First-principles data

Compound & Symmetry & System & Functional & Remark & Surface formation energy [J m-2] \\
\hline
V2Pt3Zn (101) surface & P4/mmm, #123 & 10.6 Å thick film & PBEsol & - & 2.63 \\
Co3Cu (11-20) surface & R-3m, #166 & 3.7 Å thick film & r²SCAN & - & 2.40 \\
InGa2Sb3 (010) surface & Cmc21, #36 & 11.4 Å thick film & HISS & doubtful: it includes the strain energy of another functional's geometry & 0.46 \\
Na4TlI5 & Immm & (010) surface, 13.2 Å film & WC & doubtful: it includes the strain energy of another functional's geometry & 0.11 \\